First-principles data

At the r²SCAN level, RhNiCu2 intermetallic (I-4m2, No. 119) shows a heat of formation of 0.05 eV/atom.
At the HSE06 level, Ba2Au2Sn (Immm) (remark: doubtful: it includes the strain energy of another functional's geometry) shows a heat of formation of -0.73 eV/atom.
At the LDA level, HfTiTa2Pt2S12 (P1) (remark: doubtful: it includes the strain energy of another functional's geometry) shows a heat of formation of -1.13 eV/atom.
According to PBEsol, MgZn2WN4 (magnesium zinc tungsten nitride) (I-42m, No. 121) has a heat of formation of -0.53 eV/atom.
According to PBEsol, HgP2 (mercury phosphide) (Pna21, No. 33) has a heat of formation of -0.01 eV/atom.
According to SevenNet-0 (machine-learned potential), Sb2OS2 (C2/m) has a heat of formation of -0.62 eV/atom.
At the PBEsol level, W4NbMoGe4Si8 (Amm2, No. 38) shows a heat of formation of -0.35 eV/atom.
At the PET-OMat-S (machine-learned potential) level, Ru4GeSi3 (P4/mmm) shows a heat of formation of -0.51 eV/atom.
At the r²SCAN+rVV10 level, MgY3Pd2CuAl2 (Amm2) shows a heat of formation of -0.70 eV/atom.
According to SevenNet-l3i5 (machine-learned potential), H8N2ClF (F-43m, No. 216) has a heat of formation of -0.72 eV/atom.
At the optPBE-vdW level, Zr2Ge (zirconium germanide) (I4/mmm, No. 139) (remark: doubtful: it includes the strain energy of another functional's geometry) shows a heat of formation of -0.67 eV/atom.
At the SevenNet-0 (machine-learned potential) level, FeRh2Al3 intermetallic (P4/mmm, No. 123) shows a heat of formation of -0.88 eV/atom.
According to r²SCAN, Cu4CoSnSiS7 (P1, No. 1) (remark: not the ground state) has a heat of formation of -0.53 eV/atom.
According to r²SCAN+rVV10, AuCoS2 (gold cobalt sulfide) (P63/mmc, No. 194) (remark: doubtful: it includes the strain energy of another functional's geometry) has a heat of formation of -0.50 eV/atom.
At the PET-MAD-S 1.6+D3(BJ) (machine-learned potential) level, Fr3KBr2Cl2 (Cmmm, No. 65) shows a heat of formation of -2.10 eV/atom.
At the SevenNet-l3i5 (machine-learned potential) level, MnPt2Zn8 intermetallic (Immm, No. 71) (remark: not the ground state) shows a heat of formation of -0.26 eV/atom.
According to HSE06, KSrBr3 (potassium strontium bromide) (Cmcm, No. 63) has a heat of formation of -2.20 eV/atom.
According to r²SCAN+rVV10, NiGeP3 (Cc, No. 9) has a heat of formation of -0.23 eV/atom.
According to PBEsol, BaSrAu4 intermetallic (Immm, No. 71) has a heat of formation of -0.67 eV/atom.
According to PBEsol, IrNiSi (iridium nickel silicide) (P4/nmm, No. 129) has a heat of formation of -0.51 eV/atom.
At the LDA level, BaSrNi2Zn2Ge4 (C222, No. 21) shows a heat of formation of -0.45 eV/atom.
According to PET-OMAD-S (machine-learned potential), Cu2ZrTe3 (copper zirconium telluride) (C2/m, No. 12) has a heat of formation of -0.49 eV/atom.
According to rev-vdW-DF2, Y2RhAl8 intermetallic (P4/mmm, No. 123) (remark: doubtful: it includes the strain energy of another functional's geometry) has a heat of formation of -0.57 eV/atom.
At the optB86b-vdW level, VPtSe3Te (Pm, No. 6) (remark: doubtful: it includes the strain energy of another functional's geometry) shows a heat of formation of -0.46 eV/atom.
According to PBEsol, Ta3MoRh2Co2 intermetallic (Fmm2, No. 42) has a heat of formation of -0.25 eV/atom.
According to HSE06, Hf3Zr3Fe8In2 intermetallic (Cm, No. 8) has a heat of formation of 0.28 eV/atom.
At the PBEsol level, Cu4MnTe3Se (Cm, No. 8) shows a heat of formation of -0.08 eV/atom.
At the N12 level, RbGaSbH (P3m1) (remark: doubtful: it includes the strain energy of another functional's geometry) shows a heat of formation of -0.23 eV/atom.
At the PBEsol level, VNiSi (Pnma) shows a heat of formation of -0.65 eV/atom.
At the PET-OMat-S+D3(BJ) (machine-learned potential) level, Rb2NiBi2 (Cmcm) shows a heat of formation of -0.15 eV/atom.
At the PET-OMat-S+D3(BJ) (machine-learned potential) level, a 2D slab of Hf2S3Se (P-3m1, No. 164) (1 layer) shows a heat of formation of -1.52 eV/atom.
At the HSE06 level, TlP5 (thallium phosphide) (Pmc21, No. 26) shows a heat of formation of -0.06 eV/atom.